We ran DFT (r2SCAN) on AgAu4In (space group Cmmm, no. 65) and found that its N(E) within ~0.4 eV of EF is 0.283 states/eV per atom.
When ordered Ba0.5Sr0.5TiO3 (space group Pmm2, no. 25) (1 + 1 superlattice) is calculated with B3LYP, the calculated band gap is 3.8 eV. Experimentally, Ba0.5Sr0.5TiO3 (alloy, Pm-3m) has an optical gap of 3.05 eV (film, spin-coated at 5500 rpm on Si(100), annealed 850 C, reflectance Tauc plot).
When HHoO (space group F-43m, no. 216) is calculated with DFT-PBEsol, the ΔEf is -2.2 eV/atom.
When ordered Ba0.5Ca0.5Ag2Ge2 (space group P4/mmm, no. 123) (1 + 1 superlattice) is calculated with WC, the N(E) within ~0.4 eV of EF is 0.350 states/eV per atom.